Calculated properties

Compound & Case & Theory & Remark & Core-level Mo 3d5/2 binding energy (from the Fermi level, calibrated to one measured line) [eV] & Core-level Mo 3d5/2 binding-energy shift (relative to the substrate's own line) [eV] & Initial-state part of the Mo 3d5/2 shift (relative to the substrate's own line) [eV] & Final-state (screening) part of the Mo 3d5/2 shift (relative to the substrate's own line) [eV] \\
\hline
Mo(110) (clean surface) & surface Mo atom (bonded to 10 Mo, and to C and O of the adsorbate; 0.1 Å above the adsorbate-free surface's top heavy atom; one of 3 alike) beside the adsorbed product of the step Co(C5H5)(CO)* → Co(C5H5)* + CO* (earlier: CoCp(CO)2 dissociates at its bond to CO), surface coverage 0.89 nm⁻² & r²SCAN ΔSCF on r²SCAN+rVV10 geometries & its lab check passed, but had no case like this; the product may have lower forms & 227.81 & -0.09 & 0.04 & -0.13 \\